rev-vdW-DF2//r2SCAN+rVV10 predicts that Cl2 adsorbed on fluorinated rutile TiO2(110), with 5.2 terminal F and 5.2 bridging F per nm² (coverage 0.87 per nm², intact) (remark: not checked against measurements; depends on the slab's thickness; the surface is metastable, as it has a lower form) has an adsorption energy (negative if bound) of -0.21 eV. rev-vdW-DF2//r2SCAN+rVV10 gives adsorption structure of H2 on bare, non-hydroxylated m-HfO2(001) (coverage 0.95 per nm², intact) (remark: the surface is metastable, as it has a lower form) an adsorption energy (negative if bound) of -0.17 eV. ωB97M-V//r2SCAN+rVV10 gives Cl2 adsorbed on a bare GaAs(110) slab (coverage 0.74 per nm², intact) (remark: the same calculation in r2SCAN+rVV10 missed its lab check; at best metastable, as a reacted form is lower in r2SCAN+rVV10) an adsorption energy (negative if bound) of -0.01 eV. RPBE//rev-vdW-DF2 gives CH3N(CH3)CH2C(CH3)O adsorbed on Al/Ni-terminated NiAl(110) precovered with 2.4 dmap per nm² (1.64 nm² cell, dmap: 1-dimethylamino-2-propoxide) (remark: the same calculation in rev-vdW-DF2 missed its lab check on clean surfaces; the layer has a lower arrangement that the search missed) an adsorption energy (negative if bound) of 0.04 eV.